At the DFT (r2SCAN) level, CsKLiAlF6 (F-43m, no. 216) shows a volume of 13.8 Å^3/atom.

According to r2SCAN+U with independent particles and r2SCAN+U's gap, where absorption reaches 1 per μm, tetragonal spinel MnV2O4 (I41/a, no. 88) (gap: own, wavelength: 589, thickness: 500) (remark: by direct transitions alone, 0.03 eV above the indirect gap) has an absorption onset (α = 1 μm⁻¹) of 1.38 eV.

According to DFT (r2SCAN), Cs2CoO3 (C2/m, no. 12) has a formation energy from the elements of -1.45 eV per atom.

At the rev-vdW-DF2 level, TlCdO2Cl (Pmmn, no. 59) shows a formation energy from the elements of -0.89 eV per atom.